{"formula": "rhombohedral GaYSc₅N₇", "sg": "#160", "xc": "PET-OMat-S (machine-learned potential)", "bulk modulus [GPa]": 185}
{"formula": "tetragonal Hg₂PoTe", "sg": "#123", "case": "ε_[110] = +2%, uniaxial", "xc": "DFT-r2SCAN", "mean density of states in a window of roughly ±0.2 eV centred on EF [states/eV per atom]": 0.601, "mean Fermi speed [10⁵ m/s]": 7.423, "elastic strain energy [meV atom⁻¹]": 2.477, "uniaxial stress σ (positive in tension) [GPa]": 1.214}
{"formula": "orthorhombic ordered HgSe₀.₅Te₀.₅", "sg": "#24", "xc": "DFT-HSE06", "remark": "doubtful: it includes the strain energy of another functional's geometry", "total energy with respect to the P4̄m2 configuration with 33% unlike-atom pairs [meV atom⁻¹]": -1.970}
{"formula": "Ag3CrH6", "sg": "C2/m", "xc": "GAM", "maximum local spin moment [μ_B]": 3.187}
{"formula": "Ge2SnSiP4", "sg": "I-4", "xc": "DFT-PBEsol", "remark": "doubtful: it relaxed to a cell whose proportions differ from the given one's by over 8%", "volume per atom [Å³/atom]": 19.9}
{"formula": "rhombohedral ordered In₀.₅Ga₀.₅As", "sg": "#166", "case": "+0.75% biaxial strain parallel to (112̄0)", "xc": "DFT-r2SCAN", "mean density of states in a window of roughly ±0.2 eV centred on EF [states/eV per atom]": 0.536, "mean Fermi speed [10⁵ m/s]": 7.533, "elastic strain energy [meV atom⁻¹]": 0.744, "mean in-plane normal stress in the tension-positive convention [GPa]": 0.853}
{"formula": "rhombohedral VTlBa₂O₆", "sg": "#148", "case": "in the unit cell of Ba₂TlNbO₆", "xc": "DFT-r2SCAN", "bulk modulus [GPa]": 100}
{"formula": "tetragonal TcBa₂Se₄", "sg": "#139", "xc": "TM", "mean density of states in a window of roughly ±0.2 eV centred on EF [states/eV per atom]": 0.641}
{"formula": "trigonal Fe₂NbSr₃S₉", "sg": "#164", "xc": "DFT (LDA)", "remark": "doubtful: it includes the strain energy of another functional's geometry", "E_f [eV per atom]": -1.11}
{"formula": "Sc2AgZn", "sg": "Cmcm", "xc": "OFR2", "mean density of states in a window of roughly ±0.2 eV centred on EF [states/eV per atom]": 0.741}
{"formula": "tetragonal MnPdSrGe₂", "sg": "#119", "xc": "vdW-DF", "total magnetic moment per atom [μB/atom]": 0.63}
{"formula": "trigonal Rb₃ClBr₂", "sg": "#164", "xc": "DFT-PBEsol", "remark": "without LO-TO splitting", "ω_max(Γ) [cm⁻¹]": 134}
{"formula": "Hg2Be4SeTe5", "sg": "P3m1", "xc": "DFT-r2SCAN", "volume per atom [Å³/atom]": 25.7}
{"formula": "rhombohedral CdCs₄As₂", "sg": "#166", "xc": "DFT-HSE06", "volume per atom [Å³/atom]": 49.1}
{"formula": "WCo7", "sg": "I4/mmm", "xc": "v2-sregTM", "total magnetic moment per atom [μB/atom]": 0.99}
{"formula": "SnVS3Se", "sg": "Pm", "xc": "rVV10", "mean density of states in a window of roughly ±0.2 eV centred on EF [states/eV per atom]": 0.486, "spin polarisation in the vicinity of the Fermi level [%]": 51.55, "maximum local spin moment [μ_B]": 0.788}